With r²SCAN, we obtain for Hf$_{5}$Ge$_{3}$ (P6$_{3}$/mcm) an E$_{p}$,mid/E$_{p}$,max of the three principal plasma energies of 0.66, a solar absorptance of a flat surface of 48 %, a T$_{vis}$ (daylight, 10 nm thick film) of 21 %, a −ε′/ε″ (250 nm) of 0.00, a power reflection coefficient at 250 nm of 39 % and a polarization-dependent reflectance difference (250 nm) of 8 points.
Calculations on VIr3 (Pm-3m) with r²SCAN yield a density of 18.85 g/cc, an energy above the convex hull of competing phases of 19 meV/atom, a cohesive energy per atom of 7.05 eV atom⁻¹ and a DOS at E$_{F}$ of 0.44 per eV per atom.
Calculations on ZrNbPt$_{6}$ (P4/mmm) with r²SCAN (remark: the magnetic order is undecided) yield a net spin moment of 0.05 Bohr magnetons per atom.
With Boltzmann equation in r²SCAN+U, with Ba's mass set to 55, we obtain for 9R-BaMnO$_{3}$ (R$\bar{3}$m) (temperature: 300, mass of: Ba, mass: 55.0) (remark: without scattering by spins) a directionally averaged κ$_{L}$ at 300 K from the r2SCAN+U phonon BTE with one element's mass altered of 7.84 W/mK, a lattice thermal conductivity along the most conductive direction at 300 K from the Boltzmann transport equation (r2SCAN+U, atomic mass of one element changed) of 8.58 W/mK, a κ$_{lat}$ along the lowest-conductivity axis (T = 300 K, BTE, r²SCAN+U, mass of one atomic species changed) of 7.47 W/mK, a κ$_{L}$,max/κ$_{L}$,min at 300 K with the mass of one element modified (r²SCAN+U, BTE) of 1.15, an isotopically pure κ$_{lat}$ at 300 K (orientational average, phonon BTE, r²SCAN+U, mass substitution on one element) of 7.86 W/mK and an a-axis lattice thermal conductivity at 300 K (BTE, r2SCAN+U, atomic mass of one element modified) of 7.47 W/mK.
With r²SCAN, we obtain for the (031) facet of Y$_{5}$Ga$_{2}$O$_{2}$ (Imma) a workfunction of 3.36 eV.
With r²SCAN+U, we obtain for Sr2FeAlO6 (P4/mmm) a shear modulus of 102 GPa and a tensile modulus of 252 GPa.
Calculations on Y2Rh9B6 (P6/mmm) with r²SCAN yield a cell volume per atom of 13.5 Å^3/atom.
Calculations on Bi$_{2}$O$_{2}$S (Pnnm) (temperature: 300) with GGA-PBEsol yield a c-axis lattice thermal conductivity at 300 K (BTE, PBEsol) of 2.62 W/mK.
Calculations on Cu4 P2 Sm1 (P42/mnm) with r²SCAN yield a shear modulus of 58 GPa and a tensile modulus of 151 GPa.
Calculations on Ca$_{3}$SnF$_{2}$ (Cmcm) with r²SCAN yield a shear modulus of 28 GPa and a tensile modulus of 70 GPa.
With strained cells' stresses (r²SCAN), we obtain for NaP5 (Pnma) a longitudinal elastic constant c$_{l}$ (input to AMSET) of 70 GPa.
With DD-r²SCANH with spin-orbit coupling, we obtain for Sr$_{4}$Ta$_{2}$O$_{9}$ (P$\bar{3}$c1) a calculated band gap of 7.09 eV. In the lab, Sr4Ta2O9 (cubic) shows a band gap of 4.81 eV (powder).
Calculations on Cr23C6-type Fe$_{23}$B$_{6}$ with r²SCAN+DMFT at 600 K with a fixed double counting, paramagnetic, from the conductivity under 0.5 eV yield a plasma energy ħω_p from σ$_{1}$(ω) below 0.5 eV in dynamical mean-field theory of 4.99 eV.
Calculations on Ba$_{3}$Zn$_{2}$Ge$_{2}$ (Immm) with r²SCAN yield a density of 5.27 g/cc, a cohesive energy per atom of 2.94 eV atom⁻¹ and a DOS at E$_{F}$ of 0.421 per eV per atom.
Calculations on Sc3Si2 (P4/mbm) with r²SCAN yield a bulk modulus K of 95 GPa.
With r²SCAN, of the electrons alone, at long wavelengths, we obtain for CaMg$_{2}$F$_{6}$ (C2/m) a birefringence δ of 0.019 and an optical refractive index of 1.390. In the lab, CaMg2F6 (phase not stated) shows a refractive index of 1.411 (at 589 nm, greatest principal value).